crystal; system; theory; H-Si internuclear distance across the new bond in the optimized product structure [Å]
Cl-terminated Si(001)-(2×1) under −3.0% biaxial strain; "reaction SiH4(g) + Cl* → H* + SiH3Cl(g) (exchange with a surface group; the two bonds swap partners) at a surface Si atom, lateral cell area of 2.22 nm²"; r2SCAN+rVV10; 1.49
Cl-covered Si(001)-2×1, with one Ge atom just under the site; "reaction SiH4(g) + Cl* → H* + SiH3Cl(g) (exchange with a surface group; the two bonds swap partners) at a surface Si atom, 2.36 nm² cell"; r2SCAN+rVV10; 1.49